With hybrid DFT (HSE06), we obtain for Sr on Hf's site next to a vacancy of O in monoclinic HfO2 [P21/c] (charge -1, spin 1/2, on the O site with 3 Hf at a mean 2.08 Å, about C1 symmetry, nucleus: Hf with 6 O at 1.98 to 2.24 Å, 3.56 Å from the atom with the most spin) a net spin on the atom (in its Voronoi cell) of 0.221 electrons, a net s spin on the atom (in its PAW sphere) of 0.004 electrons, a net p spin on the atom (in its PAW sphere) of 0.007 electrons and a net d spin on the atom (in its PAW sphere) of 0.099 electrons.